WC gives a V2MoMn(110) slab in F-43m, #216 (8.3 Å thick film) a density of states N(E) averaged over approximately EF ± 0.2 eV of 1.085 states/eV per atom.

MVS predicts that CaCoNiGe2 in I-4m2, #119 has a density of states N(E) averaged over approximately EF ± 0.2 eV of 0.504 states/eV per atom, a spin polarization around the Fermi energy of -2.76 % and a maximum local spin moment of 1.242 μ_B.

PBEsol gives a Ta4AuC2As(11-20) slab in P-6m2, #187 (8.1 Å thick film) a density of states N(E) averaged over approximately EF ± 0.2 eV of 0.625 states/eV per atom.

r2SCAN+SOC predicts that a La3IrPt(110) slab in C2/m, #12 (8.2 Å thick film) has a density of states N(E) averaged over approximately EF ± 0.2 eV of 0.901 states/eV per atom.

HISS predicts that PtAg3 in R-3m, #166 has a density of states N(E) averaged over approximately EF ± 0.2 eV of 0.261 states/eV per atom and a ⟨vF⟩ of 12.48 10⁵ m/s.

HSE06 gives an AgCuNiSn(010) slab in P21/m, #11 (4.3 Å thick film) a density of states N(E) averaged over approximately EF ± 0.2 eV of 0.443 states/eV per atom.

LDA gives an Ag3Sn(100) slab in I4/mmm, #139 (6.3 Å thick film) a density of states N(E) averaged over approximately EF ± 0.2 eV of 0.414 states/eV per atom.

HSE06 predicts that a (100) film of Pd2Zn5 (about 13 Å thick) has a density of states N(E) averaged over approximately EF ± 0.2 eV of 0.301 states/eV per atom.